Calculated properties

Within TASK, alpha-SrSiO$_{3}$ [C2/c, #15] (-1% biaxial strain parallel to (010)) is found to have a calculated energy band gap of 7.44 eV.
Within GGA-PBEsol, tetragonal Fr$_{2}$NiH$_{4}$ [I4/mmm, #139] is found to have a power reflection coefficient at 589 nm of 12.62 %, a real refractive index (589 nm) of 2.062, an extinction coefficient k at 589 nm of 0.252, a real refractive index (193 nm) of 1.712 and an extinction coefficient k at 193 nm of 0.762.
monoclinic NbFe$_{2}$Ni$_{8}$ [C2/m, #12] was studied in r²SCAN (remark: doubtful), where its volume equals 11.4 Å3/atom.
monoclinic RhSn [C2/m, #12] was studied in r²SCAN, where its power reflection coefficient at 589 nm equals 53.77 %, its real refractive index (589 nm) equals 3.344, its extinction coefficient k at 589 nm equals 3.172, its real refractive index (193 nm) equals 1.705 and its extinction coefficient k at 193 nm equals 2.493.
MgZrCoIn [P4222] was studied in PET-OMat-S (machine-learned potential), where its shear modulus (VRH average) equals 26.54 GPa, its Hill-averaged Young's modulus equals 71.84 GPa, its maximum zone-centre phonon frequency ω$_{max}$ of the modelled cell equals 305.7 1/cm, its energy relative to the F$\bar{4}$3m ordering equals 114.7 meV/atom, its Poisson's ratio (Hill) equals 0.354 and its longitudinal sound velocity v$_{l}$ (polycrystalline) equals 4.238 km/s.
Sr2HfSe4 [I4/mmm] was studied in HSEsol, where its calculated smallest direct gap equals 1.163 eV.
orthorhombic Nb$_{6}$Cr$_{2}$Sn [Imm2, #44] (+3% biaxial (001) strain at constant perpendicular cell length) was studied in LDA, where its density of states within about 0.2 eV of the Fermi energy equals 1.107 states/eV per atom.
Within LDA, tetragonal FePt$_{6}$Pd [P4/mmm, #123] is found to have a formation energy per atom of -0.11 eV/atom.